When GaAl4BP6 (space group P1, No. 1) is calculated with GGA-PBEsol, the computed largest energy gap near the Fermi level is 0.946 eV and the computed electronic gap between occupied and empty levels is 0.946 eV.
We ran r²SCAN on a substitutional P impurity at the Ge site (P_{Ge}) in alpha-PbO2-type GeO2 (space group Pbcn, No. 60) (on 1 of 8 sublattice sites) and found that its computed largest energy gap near the Fermi level is 2.337 eV and its computed electronic gap between occupied and empty levels is 0.000 eV. In experiments on undoped GeO2 (rutile, P42/mnm), the band gap is 4.68 eV.
When a substitutional Te impurity at the I site (Te_{I}) in HfBr2I2 (space group P-1, No. 2) (on 1 of 12 sublattice sites) is calculated with rVV10, the computed largest energy gap near the Fermi level is 1.478 eV and the computed electronic gap between occupied and empty levels is 0.231 eV.
When a substitutional Lu impurity at the Ca site (Lu_{Ca}) in calcium vanadium oxide (CaV2O5) (space group P21/m, No. 11) (on 1 of 4 sublattice sites) is calculated with HSE (remark: doubtful: the run may have ended in a false, metastable or unconverged electronic or spin state), the computed largest energy gap near the Fermi level is 2.200 eV, the computed electronic gap between occupied and empty levels is 0.000 eV, the total spin magnetic moment of the cell is 0.000 μ_B and the largest on-site spin moment is 1.246 μ_B.
We ran GGA-PBEsol on a neutral Hf antisite on the Ti site (Hf_{Ti}) (site 1 of 2) in HfTi2SiO8 (space group Cmm2, No. 35) (simulation box of 48 atoms) and found that its computed largest energy gap near the Fermi level is 1.776 eV and its computed electronic gap between occupied and empty levels is 1.776 eV.
We ran HSE03 on Sb substituting for Ge in KGeH3 (space group P21/m) (1 in 6) and found that its computed largest energy gap near the Fermi level is 1.688 eV, its computed electronic gap between occupied and empty levels is 0.640 eV, its total spin magnetic moment of the cell is 1 μ_B and its largest on-site spin moment is 0.195 μ_B.
When a substitutional Ag impurity at the Hg site (Ag_{Hg}) (site 2 of 2) in CuHgSeBr (space group Pmma, No. 51) (on 1 of 8 sublattice sites) is calculated with GGA-PBEsol (remark: doubtful: it relaxed to a cell whose proportions differ from the given one's by over 8%), the computed largest energy gap near the Fermi level is 0.429 eV and the computed electronic gap between occupied and empty levels is 0.000 eV.
We ran HSE06+D3 on a neutral missing S atom (v_{S}) (site 2 of 2) in Al2S2ClBr (space group Cm, No. 8) (simulation box of 36 atoms) and found that its computed largest energy gap near the Fermi level is 3.166 eV and its computed electronic gap between occupied and empty levels is 3.166 eV.